DFT results

[DFT (PBEsol)] TiAlO3 in R3c, (11-20) surface, 5.0 Å film: net magnetization = 0.20 μB per atom
[HSE06 hybrid DFT] ReK₂I₄Cl₂ in I4/mmm: net magnetization = 0.33 μB per atom
[DFT (PBEsol)] Fe₂As in P4/nmm, (001) face, 5.8 Å film: net magnetization = 1.26 μB per atom
[DFT-LDA] CrAgTe₂ in R3m, (112̄0) face, 8.2 Å film: net magnetization = 0.75 μB per atom
[DFT (PBEsol)] Fe2Co, (010) film, about 8 Å thick ({110} on the underlying cubic axes), with Ru for the outermost Fe: net magnetization = 1.39 μB per atom
[DFT (PBE)] beta-FeB in Pnma, (010) surface, 4.4 Å film: net magnetization = 0.79 μB per atom
[PW91] MnPd2Li in Fm-3m, (110) surface, 8.5 Å film: net magnetization = 1.15 μB per atom
[r2SCAN meta-GGA] α-Fe, (001) face, 7.1 Å film: net magnetization = 2.85 μB per atom
[rVV10] FeTiI₆ in R3, two-dimensional crystal, 1 layer: net magnetization = 0.50 μB per atom
[DFT (PBE)] TiTaO₄ in Cmmm, (010) face, 6.8 Å film: net magnetization = 0.16 μB per atom
[DFT (PBEsol)] NbTa₂TiO₈ in Imm2 (remark: doubtful): net magnetization = 0.07 μB per atom
[r2SCAN meta-GGA] CrAgP₂Se₆ in C2, two-dimensional crystal, 1 layer: net magnetization = 0.30 μB per atom
[DFT-LDA] NiPS4 in C2/m: net magnetization = 0.00 μB per atom
[r2SCAN meta-GGA] face-centered cubic Co, (111) face, 4.1 Å film: net magnetization = 1.86 μB per atom
[DFT-LDA] C14 Laves phase Fe₂Ti in P6₃/mmc, (101̄0) face, 7.9 Å film: net magnetization = 0.61 μB per atom
[DFT-LDA] SnVSe₄ in P2/m: net magnetization = 0.11 μB per atom
[r2SCAN meta-GGA] CoFe in Cmmm, (100) surface, 9.9 Å film: net magnetization = 2.38 μB per atom
[DFT-LDA] FeMnTe₂ in P3̄m1: net magnetization = 1.14 μB per atom
[RPBE] FeNi in P4mm, (110) face, 7.1 Å film: net magnetization = 1.73 μB per atom
[DFT (PBE)] CoMnAs in P6̄2m: net magnetization = 1.05 μB per atom
[DFT (PBE)] MoFeAs₂ in Pmn2₁, (100) face, 6.7 Å film: net magnetization = 0.64 μB per atom
[rVV10] AlCu₂Co₂ in Imm2, (110) face, 4.1 Å film: net magnetization = 0.58 μB per atom
[DFT (PBE)] PtCo₂Fe₃ in P4/mmm, (110) face, 7.8 Å film: net magnetization = 2.07 μB per atom
[PW91] Fe6Co4NiPt in C2/m: net magnetization = 2.13 μB per atom